Computed values

## Sr4Ca2SSe3Te2 (C2/m)
r2SCAN results
remark: doubtful
electron effective mass: 0.38 m_e

## FeZn2Al6 (P31m)
r2SCAN results
density of states within about 0.4 eV of the Fermi energy: 0.379 states/eV per atom

## CePdP(11-20) slab (P63/mmc, No. 194), film thickness 4.1 Å
PBEsol results
density of states within about 0.2 eV of the Fermi energy: 2.833 states/eV per atom
spin polarisation near the Fermi level: 90.13 %
max. atomic spin moment ms: 0.786 μ_B

## AlB2-type gadolinium diboride
r2SCAN results
calculated Eg: 0.00 eV

## InHS (P-1, No. 2), neutral V_In center, 24 atoms per supercell
rVV10 results
mean outward displacement of first-shell atoms from the defect site: -0.767 Å
maximum host-atom displacement Δr_max: 1.357 Å

## Al6Ge5 (R-3c, No. 167), Zn_Ge center (4-fold site), 1 of 30 replaced
r2SCAN results
a: 11.48 Å
cell parameter along the c axis: 11.62 Å
average distance from the dopant site to its 4 nearest neighbors: 2.553 Å
lattice volume change on a per-atom basis: -0.001 %

## Ga5Al3As6Sb2 (Pm, No. 6)
LDA results
calculated widest gap in the density of states around EF: 0.323 eV
calculated E_gap (HOMO-LUMO): 0.323 eV

## Rh3Ge2 (P-3m1, No. 164), neutral V_Ge center, 30 atoms per supercell
r2SCAN results
mean outward displacement of first-shell atoms from the defect site: -0.026 Å
maximum host-atom displacement Δr_max: 0.110 Å

## Mo7CrN8 (P3m1), F substituting for N (site 4 of 4), 12.5% F
HSE06 results
density of states within about 0.4 eV of the Fermi energy: 0.299 states/eV per atom

## ScHfIr2(100) slab (I4/mmm, No. 139), film thickness 4.4 Å
r2SCAN results
density of states within about 0.2 eV of the Fermi energy: 0.623 states/eV per atom

## Mn2Ni4Au2N (I4/mmm, No. 139)
PBEsol results
remark: not the ground state
mean atomic volume: 11.8 Å^3/atom

## GeGaSbSe (P3m1, No. 156)
LDA results
remark: doubtful: it relaxed to a cell whose proportions differ from the given one's by over 8%
mean atomic volume: 25.7 Å^3/atom